{"compound": "Zr₂RuGa₃", "space_group": "Pm, #6", "method": "r²SCAN", "volume [Å³/atom]": 17.4}
{"compound": "CuGeF₆", "space_group": "P1̄, #2", "method": "HSE", "calculated least direct gap [eV]": 4.84, "calculated band gap with spin-orbit coupling [eV]": 4.75}